Computed values

Measurements on TaC (Fm-3m) find a shear modulus of 221 GPa, a Young's modulus of 540 GPa, a C11 of 595 GPa (B1, single crystal, ultrasonics) and a C12 of 150 GPa (B1, single crystal, neutron data). At the rVV10 level, rocksalt TaC in Fm-3m, no. 225 shows a density of states within about 0.2 eV of the Fermi level of 0.328 states/eV per atom, a mean Fermi velocity of 9.303 10⁵ m/s, a shear modulus (Hill average) of 205.3 GPa, a Young's modulus (Hill average) of 504.8 GPa, an elastic constant C11 of 684.6 GPa and an elastic constant C12 of 124.5 GPa.
According to SCAN, delta-AuSn in P63/mmc (+3% biaxial strain in the (10-10) plane) has a density of states within about 0.2 eV of the Fermi level of 0.331 states/eV per atom and a mean Fermi velocity of 11.25 10⁵ m/s.
According to DFT (PBE), orthorhombic ZrNBr in Cmmm, no. 65 (6 GPa) has a density of states within about 0.2 eV of the Fermi level of 0.252 states/eV per atom.
According to rSCAN, monoclinic ordered W0.25Mo0.75N in P2/m, no. 10 has a density of states within about 0.2 eV of the Fermi level of 0.425 states/eV per atom.